With r2SCAN meta-GGA, we obtain for Pd$_2$La$_2$O$_7$ [Fd$\bar{3}$m] (at T = 300 K) a lattice component of thermal conductivity (κ$_l$) of 8.5 W/(m·K), an isotopically pure κ$_{ph}$ of 8.6 W/(m·K), a lattice thermal conductivity at a grain size of 100 nm of 5.1 W/(m·K), a lattice thermal diffusivity (D$_{lat}$) of 3.4 mm²/s, an isochoric heat capacity per unit volume of 2.48 MJ/(m³ K) and an anharmonic linewidth/frequency (heat-capacity-weighted, %) of 1.6.
Calculations on ZnRbBP$_2$O$_8$ [P$\bar{1}$] (at T = 600 K) with r2SCAN meta-GGA yield a κ$_L$,a of 1.4 W/(m·K), a b-axis lattice thermal conductivity of 0.87 W/(m·K) and a LTC along the c-axis of 1.0 W/(m·K).